Calculated properties

DFT-PBEsol gives Ga substituting for B (next to 2 As and 2 Sb) in B5P2As2Sb (Imm2) (1 in 25) a substitutional energy of 1.25 eV.

vdW-DF3-opt2 gives substitutional bismuth on the tin site (Bi_Sn) (next to 4 In, 6 Mg and 2 Sn) in Mg3In2Sn3 (#2) (1 out of 12) (remark: doubtful: it includes the strain energy of another functional's geometry) a substitutional energy of 0.08 eV.

DFT (r2SCAN) predicts that substitutional sulfur on the selenium site (S_Se) (next to 3 Cr and 1 Mn) in AgCr4MnSe8 (#119) (1 out of 16) has a substitutional energy of -0.27 eV.

DFT (LDA) predicts that substitutional sulfur on the tellurium site (S_Te) (site 2 of 5) in SnGe7Se3Te5 (#6) (1 out of 10) (remark: doubtful: it includes the strain energy of another functional's geometry) has a substitutional energy of -0.43 eV.

PET-OMat-S (machine-learned potential) predicts that substitutional platinum on the nickel site (Pt_Ni) (5-fold site) in ScNi2Ge3 (#69) (1 out of 8) has a substitutional energy of -0.07 eV.

r²SCAN+D3(BJ) gives substitutional hafnium on the niobium site (Hf_Nb) (site 1 of 2) in niobium diselenide (#194) (1 out of 12) a substitutional energy of -1.31 eV.

vdW-DF-cx predicts that O substituting for Se in Cu2ZnSnSe4 (I-42m) (1 in 16) (remark: doubtful: it includes the strain energy of another functional's geometry) has a substitutional energy of -0.80 eV.

DFT (r2SCAN) gives substitutional zirconium on the titanium site (Zr_Ti) in TiTaCo3Cu (#160) (1 out of 4) a substitutional energy of 0.07 eV.